## Cd2Si (Fm-3m)
MS-PBEl results
remark: doubtful
refractive index at 589 nm: 4.213
refractive index at 193 nm: 0.515

## BiPt2SbAs2 (P21)
GGA-PBEsol results
remark: doubtful
refractive index at 589 nm: 4.838

## CoAsP (P21/c)
HSE06 results
remark: doubtful: two programs disagree under PBEsol
refractive index at 589 nm: 4.714
k (589 nm): 1.125

## MoGe2 (P6222)
rSCAN results
remark: doubtful
refractive index at 589 nm: 5.240

## ordered CdSe0.125Te0.875 (Pmm2)
mBJ results
remark: doubtful
refractive index at 589 nm: 2.829
refractive index at 193 nm: 2.008
k (193 nm): 2.132

## ordered In0.2Ga0.8Sb (Imm2)
r²SCANh results
remark: doubtful
refractive index at 589 nm: 4.747
k (589 nm): 1.111

## HgAg2SiSe2Te2 (Aem2)
GGA-PBEsol results
remark: doubtful: two programs disagree under PBEsol
refractive index at 589 nm: 3.179

## SnAu5 (C2/m)
TPSS results
remark: doubtful
refractive index at 589 nm: 1.534

## Th3P4-type Th3As4, Sn dopant on an As site (Sn_As), site fraction 1/16
r²SCAN results
remark: doubtful
refractive index at 589 nm: 4.114

## Al8Pt5Ru3 (Pm-3m)
GGA-PBEsol results
remark: doubtful: two programs disagree under PBEsol
refractive index at 589 nm: 2.667
refractive index at 193 nm: 2.618

## LiRhSe2 (P-3m1), neutral Ar interstitial, 36-atom cell
SCAN results
remark: doubtful
refractive index at 589 nm: 3.784
k (193 nm): 1.598

## Cu3AgCa2P4 (P-4m2), Sb dopant on a P site (Sb_P) (site 3 of 3), 25% Sb doping
r²SCAN results
remark: doubtful
refractive index at 589 nm: 2.910

## Sr2GeAs2 (P21/c)
HSEsol results
remark: doubtful
refractive index at 589 nm: 3.517

## NbTa2 (P-3m1)
GGA-PBEsol results
remark: doubtful: two programs disagree under PBEsol
refractive index at 589 nm: 2.325

## Sn2Cu2AuPd (Imma)
r²SCAN results
refractive index at 589 nm: 1.758
k (193 nm): 1.806

## RuCrV6 (P4/mmm)
r²SCAN results
remark: doubtful: two programs disagree under PBEsol
refractive index at 589 nm: 3.896
k (589 nm): 4.102
refractive index at 193 nm: 0.742
k (193 nm): 2.514

## Sc4C3 (I-43d), W dopant on a Sc site (W_Sc), site fraction 1/16
r²SCAN results
remark: doubtful
refractive index at 589 nm: 4.065

## MoSiGe (P3212)
HSE06 results
remark: doubtful
refractive index at 589 nm: 5.957
k (589 nm): 2.461

## GaAlCu4Y (I-4m2)
r²SCAN results
remark: doubtful
refractive index at 589 nm: 3.301
k (589 nm): 3.097

## Hf2ScB6 (P-31m), W dopant on a Hf site (W_Hf), site fraction 1/12
GGA-PBEsol results
refractive index at 589 nm: 3.896
refractive index at 193 nm: 2.000
k (193 nm): 1.853

## coloradoite (HgTe), Sb dopant on a Hg site (Sb_Hg), 25% Sb doping
GGA-PBEsol results
remark: doubtful: two programs disagree under PBEsol
refractive index at 589 nm: 2.711
k (589 nm): 1.741